ZnPt3La4 (space group Pmm2, orthorhombic) / DFT (PBEsol) / mean density of states in a window of roughly ±0.2 eV centred on EF 0.821 states/eV per atom
B2 ZnLu / DFT (PBEsol) / mean density of states in a window of roughly ±0.2 eV centred on EF 0.855 states/eV per atom / ⟨vF⟩ 4.046 10⁵ m/s
Zr2TiMg3 (space group P4/mmm) / HSE12s / calculated Eg 0.00 eV
Al4Cu2Rh (space group Cmmm, orthorhombic), under biaxial strain of -1% in the (001) plane / DFT (PBEsol) / mean density of states in a window of roughly ±0.2 eV centred on EF 0.247 states/eV per atom / mean in-plane normal stress in the tension-positive convention -2.788 GPa
CuPt4Co3 (space group P4/mmm, tetragonal) / MACE-MPA-0 (machine-learned potential) (remark: without LO-TO splitting) / top zone-centre optical mode 224 cm^-1
Ta2Cd (space group I4/mmm) / AM05 / calculated Eg 0.00 eV
ScY3La2Se9 (space group P3m1, trigonal) / SevenNet-0+D3(BJ) (machine-learned potential) / softest optical mode frequency at q = 0 (negative if unstable) 37.15 cm^-1
GaK2H5 (space group P4/mmm, tetragonal) / PET-OMat-S (machine-learned potential) / stiffness matrix element C44 12.85 GPa / VRH Poisson's ratio 0.230 / longitudinal acoustic velocity (polycrystalline average) 4.176 km s⁻¹ / transverse wave speed cT in a polycrystalline solid 2.474 km s⁻¹ / θD from the mean sound velocity 324.8 K